First-principles data

1. the reaction Ni(tmeda)Cl2* → Ni(CH3N(CH2)CH2CH2N(CH3)CH3)Cl2* + H* on Al/Ni-terminated NiAl(110) precovered with 21.9 Ni per nm², 1.64 nm² cell, tmeda: tetramethylethylenediamine: harmonic transition-state theory on r2SCAN+rVV10//rev-vdW-DF2 (remark: the same calculation in rev-vdW-DF2 missed its lab check on clean surfaces' barriers; may include the slab's own magnetism; the program warned about an electronic state; may be too fast, as any rise to the separated fragments isn't counted; may be bound too weakly, as this method favours another spin) log10 of the reaction probability per gas-surface collision at 300 °C 0.0
2. gallium nitride (GaN), Mn_Ga-Ge_Ga, spin state with total moment 3 μB for defect charge +2 and 4 μB for defect charge +1: HSE06 (remark: the pair isn't bound at some charges; such values missed their lab check) 0 K emission peak width (FWHM) for capture of a CBM electron by the +2 charge state 0.49 eV
3. gaseous TiH(vinyl)3, name: hydridotrivinyltitanium: binary-encounter-Bethe (BEB) theory on Hartree-Fock orbitals with an ωB97M-V threshold (remark: not checked against measurements) total ionization cross section at an incident electron energy of 10 eV 0.147 Å², total ionization cross section at an incident electron energy of 12 eV 1.33 Å², total ionization cross section at an incident electron energy of 15 eV 3.75 Å², total ionization cross section at an incident electron energy of 20 eV 7.67 Å², total ionization cross section at an incident electron energy of 30 eV 13.4 Å², total ionization cross section at an incident electron energy of 50 eV 17.9 Å²
4. Ga dangling bond with N_3 back-bonding and an added H, near the Si₃N₄/GaN interface on the polar faces, interface 1 (Si₃N₄ on Ga-polar GaN(0001)), 0.6 Å into the GaN: r2SCAN (remark: one site in one model; a lower structure may be missing; not checked against measurements) ΔE_rxn for passivation at EF = (EC + EV)/2 of GaN (molecular H₂ reservoir, negative = exothermic) -0.33 eV
5. amorphous oxide with a metal composition of In:Ga:Zn = 1:1:2, O atom (bonded to 2 Ga and 1 Zn; to 1 In, 2 Ga and 1 Zn without the defect; 3.02 Å from the defect) at interstitial H (charge -1; as a hydroxyl; nearest metals Ga at 2.3 Å, Zn at 2.5 Å, Ga at 2.5 Å, Ga at 2.8 Å and Zn at 3.0 Å): r2SCAN (remark: such values missed their lab check; a learned potential made the glass; metals trap two of the electrons, and in HSE06 such forms are almost never as stable as charge +1; includes a lasting rearrangement of the glass) ¹⁷O quadrupole coupling C_Q (eQV_zz/h) 5.10 MHz, EFG asymmetry parameter η 0.42
6. adsorbed SiF₄ on fluorinated bixbyite-phase Y₂O₃(111) with a bridging F density of 3.1 nm⁻², adsorbed as the whole molecule, 0.52 per square nanometre: r2SCAN+rVV10 (remark: not checked against measurements) adsorbate binding energy Eb (more negative = stronger binding) -2.23 eV
7. gaseous AlH2(OMe), name: dihydrido(methoxo)aluminium: binary-encounter-Bethe (BEB) theory on G0W0 levels//ωB97X-D3(BJ) (remark: not checked against measurements) energy of the electron-impact ionisation cross-section maximum 72 eV
8. OH-terminated 4H-SiC(0001), one OH per outermost Si atom, ordered monolayer of the aminosilane C16H34F3NSi (O-H* + R-SiMe2(NMe2) → O-SiMe2R* + HNMe2, R = 12,12,12-trifluorododecyl): BEEF-vdW on rev-vdW-DF2 geometries (remark: this kind of calculation missed its lab check; on the hexagonally stacked one of this polytype's two terraces; at one density or more, the reference surface relaxed to a lower form) packing density with the lowest energy per molecule among 2.04, 2.44 and 3.05 2.04 molecules/nm²
9. monatomic hydrogen adsorbed on the (110) facet of RhAl terminated by both Al and Rh after uptake of 5.9 chlorine adatoms per square nanometer, periodic surface cell of 1.01 square nanometres: rev-vdW-DF2 (remark: this method missed its lab check on clean surfaces) formation energy referenced to gas-phase H₂ -0.30 eV, adsorption energy difference from the bare surface (positive if weaker) 0.19 eV
10. m-zirconia, Ge_Zr-Ge_Zr, most favourable atomic arrangement for each defect charge: DD-r2SCAN (remark: not checked against measurements) minimum principal component of the elastic dipole tensor, charge state -2, Fermi level at the valence band maximum (positive for expansion) -6.6 eV, P2 (principal elastic dipole components ordered P1 ≤ P2 ≤ P3, positive = expansive), q = -2, EF = E_VBM 7.1 eV, elastic dipole tensor, max. principal value (q = -2, EF at VBM, > 0 for expansion) 12.4 eV
11. 2H-WS2 (P63/mmc) with Sb on 6.25% of the S sites (2.3×10²¹ cm⁻³), bulk layered crystal, periodic array of neutral dopants, at the undoped r2SCAN+rVV10 lattice, no spin-orbit coupling: r2SCAN on r2SCAN+rVV10 geometries (remark: not checked against measurements; its carriers are neither clearly free nor bound) proportion of the CBM wavefunction residing on Sb 3.6 %, CBM exchange splitting ΔEex (minority − majority) 0.021 eV
12. bare Mo(110) surface, band of the rock of CH3 bonded to C (mixed with the bend of CH bonded to two C and three Mo; bend of CH bonded to two C, Mo and Pt; one mode per cell) at the reacting site after the step Pt(MeCp)Me3 → Pt(MeCp)Me2* + Me*, slab model with a cell area of 1.1 nm²: rev-vdW-DF2 (remark: not checked against measurements; other bonds also changed, which the equation doesn't show; the product may have lower forms) per-cell infrared absorption intensity for light polarized normal to the surface 0.0 km/mol